Simulation summary

Formula; Method; Remark; Schottky barrier to the conduction band [eV]; Schottky barrier to the valence band [eV]
Yb3Si5 on AlGaAs2(001); r²SCAN with HSE06 band edges; "this method failed a lab check: a barrier's change between two contacts on one III–V crystal; this method failed a lab check: a barrier's change between two nitrides or other such compounds on Si or Ge"; 0.316; 1.42